r2SCAN meta-GGA gives a (001)-oriented B1 BaO surface (13.7 Å thick film) a surface formation energy of 0.4 J m-2.
optB88-vdW predicts that Y6Sc4InGaN12 (space group C2/m) (remark: doubtful: it includes the strain energy of another functional's geometry) has a ΔEf of -1.8 eV atom⁻¹.
MACE-MPA-0 (machine-learned potential) predicts that the (11-20) surface of Si2CGe (space group R3m) (7.0 Å film) has a surface formation energy of 1.0 J m-2.
AM05 gives lutetium iron gallium oxide (LuFeGaO₄) (space group Cm, No. 8) a max. atomic spin moment ms of 3.273 μ_B.